Calculated properties

According to r2SCAN+rVV10, C11H14O2S (space group P21) has a mean atoms-in-molecules (AIM) basin volume for C of 9.7 Å^3, a mean atoms-in-molecules (AIM) basin volume for H of 6.2 Å^3, a mean atoms-in-molecules (AIM) basin volume for O of 16.4 Å^3 and a mean atoms-in-molecules (AIM) basin volume for S of 16.9 Å^3.
At the r2SCAN+U level, Ca2MnGaO5 (space group Ima2, no. 46) shows a mean atoms-in-molecules (AIM) basin volume for Ca of 11.6 Å^3, a mean atoms-in-molecules (AIM) basin volume for Mn of 7.6 Å^3, a mean atoms-in-molecules (AIM) basin volume for Ga of 9.2 Å^3 and a mean atoms-in-molecules (AIM) basin volume for O of 14.0 Å^3.